{"compound": "melt-quenched amorphous (ZrO2)0.667(Nb2O5)0.22(Bi2O3)0.113", "method": "r2SCAN with HSE06's shift", "remark": "a learned potential made the glass", "calculated optical band gap E_g from the Tauc plot [eV]": 4.04, "RI at 633 nm": 2.250}
{"compound": "melt-quenched amorphous Ge47Se53", "method": "r2SCAN with HSE06's shift", "remark": "a learned potential made the glass; this method failed a lab check: Tauc gap, between like materials", "calculated optical band gap E_g from the Tauc plot [eV]": 0.990}
{"compound": "amorphous Zr62La38 oxynitride with 22% N", "method": "r2SCAN with HSE06's shift", "remark": "a learned potential made the glass", "calculated optical band gap E_g from the Tauc plot [eV]": 3.66, "RI at 633 nm": 2.280}
{"compound": "amorphous B52Al48 oxynitride with 30% N", "method": "r2SCAN with HSE06's shift", "remark": "a learned potential made the glass", "calculated optical band gap E_g from the Tauc plot [eV]": 5.35, "RI at 633 nm": 1.693}
{"compound": "amorphous Si52Al48 oxide", "method": "r2SCAN with HSE06's shift", "remark": "a learned potential made the glass", "calculated optical band gap E_g from the Tauc plot [eV]": 6.23, "RI at 633 nm": 1.548}
{"compound": "melt-quenched amorphous SiO0.898N0.735", "method": "r2SCAN with HSE06's shift", "remark": "a learned potential made the glass", "calculated optical band gap E_g from the Tauc plot [eV]": 4.97, "RI at 633 nm": 1.708}
{"compound": "melt-quenched amorphous Si0.7B0.21Al0.09O0.411N0.959", "method": "r2SCAN with HSE06's shift", "remark": "a learned potential made the glass", "calculated optical band gap E_g from the Tauc plot [eV]": 4.62, "RI at 633 nm": 1.850}
{"compound": "melt-quenched amorphous Ge11Si6Te39Se44", "method": "r2SCAN with HSE06's shift", "remark": "a learned potential made the glass; this method failed a lab check: Tauc gap, between like materials", "calculated optical band gap E_g from the Tauc plot [eV]": 1.06}
{"compound": "melt-quenched amorphous (HfO2)0.529(TiO2)0.413(La2O3)0.058", "method": "r2SCAN with HSE06's shift", "remark": "a learned potential made the glass", "calculated optical band gap E_g from the Tauc plot [eV]": 4.35, "RI at 633 nm": 2.197}
{"compound": "melt-quenched amorphous Ge8Si14Te42Se36", "method": "r2SCAN with HSE06's shift", "remark": "a learned potential made the glass; this method failed a lab check: Tauc gap, between like materials", "calculated optical band gap E_g from the Tauc plot [eV]": 0.957}
{"compound": "amorphous Ge33Si17Se50", "method": "r2SCAN with HSE06's shift", "remark": "a learned potential made the glass; this method failed a lab check: Tauc gap, between like materials", "calculated optical band gap E_g from the Tauc plot [eV]": 1.30}
{"compound": "melt-quenched amorphous (Ta2O5)0.339(La2O3)0.261(Nb2O5)0.139(ZrO2)0.261", "method": "r2SCAN with HSE06's shift", "remark": "a learned potential made the glass", "calculated optical band gap E_g from the Tauc plot [eV]": 4.65, "RI at 633 nm": 2.120}
{"compound": "melt-quenched amorphous Si0.9B0.1O1.254N0.464", "method": "r2SCAN with HSE06's shift", "remark": "a learned potential made the glass", "calculated optical band gap E_g from the Tauc plot [eV]": 5.76, "RI at 633 nm": 1.582}
{"compound": "melt-quenched amorphous (Ta2O5)0.5(Bi2O3)0.27(Nb2O5)0.23", "method": "r2SCAN with HSE06's shift", "remark": "a learned potential made the glass", "calculated optical band gap E_g from the Tauc plot [eV]": 4.15, "RI at 633 nm": 2.196}
{"compound": "melt-quenched amorphous (TiO2)0.675(Bi2O3)0.238(La2O3)0.086", "method": "r2SCAN with HSE06's shift", "remark": "a learned potential made the glass", "calculated optical band gap E_g from the Tauc plot [eV]": 3.72, "RI at 633 nm": 2.383}
{"compound": "melt-quenched amorphous Si26Sb5Te51Se18", "method": "r2SCAN with HSE06's shift", "remark": "a learned potential made the glass; this method failed a lab check: Tauc gap, between like materials", "calculated optical band gap E_g from the Tauc plot [eV]": 1.31}